[r2SCAN] Ti₆TaZn₅ [Immm]: C44 = 92.1 GPa, C55 = 11.6 GPa, C66 = 85.2 GPa